We ran binary-encounter-Bethe (BEB) theory on G0W0 levels//ωB97X-D3(BJ) on gaseous V(NEtMe)4 (name: tetrakis(ethylmethylamido)vanadium) (remark: not checked against measurements) and found that its total electron-impact ionization cross section at 50 eV is 49.8 Å², its total electron-impact ionization cross section at 70 eV is 52.5 Å², its total electron-impact ionization cross section at 100 eV is 50.9 Å², its total electron-impact ionization cross section at 200 eV is 40.3 Å², its total electron-impact ionization cross section at 500 eV is 23.6 Å² and its total electron-impact ionization cross section at 1000 eV is 14.3 Å².

When gaseous IrCp(PMe3) (name: (cyclopentadienyl)(trimethylphosphine)iridium) is calculated with binary-encounter-Bethe (BEB) theory on G0W0 levels//ωB97X-D3(BJ) (remark: not checked against measurements), the total electron-impact ionization cross section at 50 eV is 35.2 Å², the total electron-impact ionization cross section at 70 eV is 36.1 Å², the total electron-impact ionization cross section at 100 eV is 34.4 Å², the total electron-impact ionization cross section at 200 eV is 26.6 Å², the total electron-impact ionization cross section at 500 eV is 15.3 Å² and the total electron-impact ionization cross section at 1000 eV is 9.21 Å².

When gaseous InH (name: indium monohydride) is calculated with binary-encounter-Bethe (BEB) theory on G0W0 levels//ωB97X-D3(BJ) (remark: not checked against measurements), the total electron-impact ionization cross section at 50 eV is 5.44 Å², the total electron-impact ionization cross section at 70 eV is 5.47 Å², the total electron-impact ionization cross section at 100 eV is 5.18 Å², the total electron-impact ionization cross section at 200 eV is 4.13 Å², the total electron-impact ionization cross section at 500 eV is 2.53 Å² and the total electron-impact ionization cross section at 1000 eV is 1.58 Å².

We ran binary-encounter-Bethe (BEB) theory on G0W0 levels//ωB97X-D3(BJ) on gaseous RuCp (name: (cyclopentadienyl)ruthenium) (remark: not checked against measurements) and found that its total electron-impact ionization cross section at 50 eV is 21.1 Å², its total electron-impact ionization cross section at 70 eV is 21.7 Å², its total electron-impact ionization cross section at 100 eV is 20.8 Å², its total electron-impact ionization cross section at 200 eV is 16.2 Å², its total electron-impact ionization cross section at 500 eV is 9.47 Å² and its total electron-impact ionization cross section at 1000 eV is 5.72 Å².

We ran binary-encounter-Bethe (BEB) theory on G0W0 levels//ωB97X-D3(BJ) on gaseous V(NH2)4 (name: tetraamidovanadium) (remark: not checked against measurements) and found that its total electron-impact ionization cross section at 50 eV is 15.5 Å², its total electron-impact ionization cross section at 70 eV is 16.4 Å², its total electron-impact ionization cross section at 100 eV is 16.2 Å², its total electron-impact ionization cross section at 200 eV is 13.1 Å², its total electron-impact ionization cross section at 500 eV is 7.86 Å² and its total electron-impact ionization cross section at 1000 eV is 4.80 Å².

When gaseous CoCp (name: (cyclopentadienyl)cobalt) is calculated with binary-encounter-Bethe (BEB) theory on G0W0 levels//ωB97X-D3(BJ) (remark: not checked against measurements), the total electron-impact ionization cross section at 50 eV is 16.2 Å², the total electron-impact ionization cross section at 70 eV is 17.3 Å², the total electron-impact ionization cross section at 100 eV is 17.1 Å², the total electron-impact ionization cross section at 200 eV is 14.3 Å², the total electron-impact ionization cross section at 500 eV is 8.88 Å² and the total electron-impact ionization cross section at 1000 eV is 5.55 Å².